Calculations on a C atom (in C4H10Ga; bonded to 2 H, C and Ga; one of 2 alike) of reacted GaEt3 (split into C4H10Ga (on Ge) and C2H5 (on Si)) on bare Si0.5Ge0.5(100) slab with surface dimers buckled in a p(2 × 2) pattern (coverage 0.82 per nm²) with r2SCAN ΔSCF on r2SCAN+rVV10 geometries (remark: not checked against measurements; one random arrangement of the alloy; other products may be lower) yield a core-level C 1s binding-energy shift (relative to C bonded to 2 H, C and Ga in gaseous GaEt3) of -0.70 eV, an initial-state part of the C 1s shift (relative to C bonded to 2 H, C and Ga in gaseous GaEt3) of 1.03 eV and a final-state (screening) part of the C 1s shift (relative to C bonded to 2 H, C and Ga in gaseous GaEt3) of -1.73 eV.
With harmonic transition-state theory on RPBE//rev-vdW-DF2, we obtain for dissociation of Al(Me-amd)(CH3)* into Al(CH3)* and Me-amd* on NiAl(100) with Al termination (Me-amd: N,N'-dimethylacetamidinate) a log10 of the forward rate constant in s⁻¹ (200 °C) of 7.8, a log10 of the forward rate constant in s⁻¹ (300 °C) of 8.8, a log10 of the forward rate constant in s⁻¹ (400 °C) of 9.5 and a log10 of the backward rate constant in s⁻¹ (300 °C, per site at unit coverages) of 3.7.
Calculations on the gas-to-solid reaction forming one MoSi2(s) from MoI4(g) and 2 Si2H6(g), with 2 SiI2(g) and 6 H2(g) as by-products with ωB97M(2) with measured sublimation enthalpies and rev-vdW-DF2's formation energy of the solid (remark: the same calculation in ωB97M-V missed its lab check) yield a reaction enthalpy at 298 K of -1.52 eV.
With r2SCAN+rVV10 on r2SCAN geometries, we obtain for one impact of a neutral 25 eV Ar atom on NH2/NH-terminated β-Si3N4(0001) (6.0 and 6.0 nm⁻², respectively) (incident along the normal, on a line that passes 1.55 Å from H 0.1 Å above the top and 0.40 Å from H 0.8 Å below the top, slab at 0 K, at the moment of the greatest force on the projectile) (remark: not checked against measurements; one trajectory, not a mean) a potential energy (relative to the slab at rest and the projectile far away) of 10.49 eV.
Calculations on a surface O atom (bonded to Ti; accepting an H bond from N, accepting 2 H bonds from O; 0.2 Å below the adsorbate-free surface's top heavy atom) beside reacted HNMe2 (turned into C2H8N (with H from the slab, with no bond to the surface)) on hydroxylated anatase TiO2(001) surface (4.7 terminal OH/nm²) (coverage 0.78 per nm²) with r2SCAN+rVV10 (remark: the real surface's full reconstruction is left out; other products may be lower) yield a bond length O-Ti of 1.72 Å, a shortest hydrogen-bond length from H to its acceptor (accepted from O) of 1.55 Å and a hydrogen-bond length from H to its acceptor (accepted from N) of 1.60 Å.
With ωB97M-V with measured sublimation enthalpies, we obtain for the reaction Ru(C6H6)(chd)(g) + 12 NH3(g) → Ru(s) + 12 HCN(g) + 19 H2(g) (chd: 1,3-cyclohexadiene) (remark: this method missed its lab check) a reaction enthalpy at 298 K of 20.59 eV.
Calculations on the band of the Si-H stretch of SiH bonded to three Si (the higher in wavenumber of 2 such; 3 modes per cell) at the reacting site after the step GaCl3(g) → GaCl2* + Cl* (at two bonded surface atoms (bare Si and bare Si)) on (110)-oriented silicon with hydrogen surface termination outside the reaction site (1.3 nm² cell) with GGA-PBEsol (remark: not checked against measurements; the product may have lower forms; rough, from few k-points) yield an infrared intensity (per cell, summed over both in-plane directions) of 110 km/mol.
With ωB97X-D3(BJ), we obtain for the protonolysis reaction MoO(OH)3Cl(g) + H2O(g) → MoO(OH)4(g) + HCl(g) a reaction entropy at 298 K and 1 bar of -5.1 J/(mol K) and a zero-point contribution to the reaction enthalpy of -3.6 kJ/mol.
Calculations on a single Ta adatom at an A step (with a square microfacet) of Pd(111) with transition-state theory on PBEsol (remark: the same calculation in r2SCAN+rVV10 missed its lab check on barriers; the adatom is metastable, as it's lower once it enters or rearranges the surface; the prefactor is assumed, and may be tenfold off) yield a rate per path of hopping on the terrace (25 °C) of 2.9e+10 s⁻¹ and a rate per path of hopping on the terrace (100 °C) of 7.4e+10 s⁻¹.
With B3LYP-D4/C-PCM with no outer waters, we obtain for aqueous [La(HO2)2(OH)(H2O)3] (roughly dodecahedral, singlet, ligand bound by 2 O and 2 OH, protonated at coordinated O ×2; ligand, in any protonation state: peroxide) a O-H bond length of the most positive H of 0.971 Å, a zero-point energy of 298.2 kJ/mol and a coordination number of La of 8.
Calculations on Cl migration by the interstitial mechanism in PtAl2 in Fm-3m (at rest Cl takes a site of Pt and pushes that atom out, under 1 bar of Cl2, as if the solution stayed dilute and no compound formed) with RPBE + harmonic transition-state theory on rescaled r2SCAN geometries and vibrations (remark: not checked against measurements; the lowest interstitial has a host atom off its site, which may take a high barrier to reach; in the undisturbed crystal it would dissolve less, bind to vacancies much more strongly and perhaps move faster; an unconverged hop may be higher; reaching this path from the most stable site may cost more) yield a log10 of the permeability in atoms/(m s) (100 °C) of -19.4, a log10 of the permeability in atoms/(m s) (400 °C) of -2.6 and a log10 of the permeability in atoms/(m s) (800 °C) of 5.2.
Calculations on a Zn atom (bonded to 4 O at 1.91 to 1.97 Å) in a-InZnO (In:Zn = 1:3) (defect-free, quenched sample 7) with r2SCAN with semicore states (remark: such values missed their lab check; a learned potential made the glass) yield a quadrupole coupling C_Q of ⁶⁷Zn of -14.9 MHz.